Calculated properties

When Si-terminated C54 TiSi2(010) with 16.0 O atoms per nm², deposited at random and annealed (mean of 2 samples, cut with its top layer 0.72 Å above the next (Ti) layer, 163 Å² surface cell, with a the shortest axis and c the longest) is calculated with PBEsol + Boltzmann transport (remark: the same calculation in r2SCAN missed its lab check on pure metals; the bare face reconstructs in this cell), the degree of diffuse electron scattering, 1 - p (0 when purely specular) is 0.769, the current-direction-averaged slope of film resistivity versus inverse thickness per surface, thick-film limit is 14.91 μΩ cm nm, the dρ/d(1/t) per surface in the thick-film limit, J ∥ [100] is 14.47 μΩ cm nm and the dρ/d(1/t) per surface in the thick-film limit, J ∥ [001] is 15.36 μΩ cm nm.
We ran LAK + Landauer transport on a contact between Al-terminated and Al2-terminated (110) faces of theta-phase CuAl2 with 8.2 carbon atoms per square nanometer in between (layers listed bottom to top, close-packed directions aligned) (remark: the same calculation in r2SCAN missed its lab check on sharp joins of pure metals; an idealized interface; a lower structure may exist) and found that its resistance-area product is 2.96 fΩ m², its mean reflection coefficient for electrons is 72.2 % and its area-normalised Landauer conductance, G/A is 0.2441 ×10¹⁵ S/m².
We ran transition-state theory on optB88-vdW//r2SCAN+rVV10 on the reaction O-H* + HfCp2Me2 → O-Hf(C5H5)2Me* + CH4 (HfCp2Me2 = bis(cyclopentadienyl)dimethylhafnium) on amorphous HfO2 with 6.7×10¹⁴ OH/cm² (A = 1.19 nm², P = 10 Pa) (remark: r2SCAN+rVV10 missed its lab check on sticking probabilities; one patch of a glass that a learned potential made) and found that its Arrhenius activation energy of the reaction from the adsorbed state at 250 °C is 0.81 eV, its log10 of the forward rate constant from the adsorbed state (s⁻¹) at 250 °C is 3.5, its log10 of the back-reaction rate constant in s⁻¹ at 250 °C is -11.7 and its log10 of the probability of reaction per gas-surface collision at 250 °C is -2.5.
When a vacuum-separated Hf0.5Zr0.5O2 (110) slab containing 8 cation planes and constructed from the non-centrosymmetric orthorhombic structure (space group Pca2_1) (polar axis along c, alternating Hf and Zr planes, 3 HF adsorbed per 37 Å² surface cell on each side) is calculated with LDA on r2SCAN+rVV10 geometries (remark: not checked against measurements; sensitive to the arrangement of H), the magnitude of the vacuum potential step across the slab is 0.01 eV.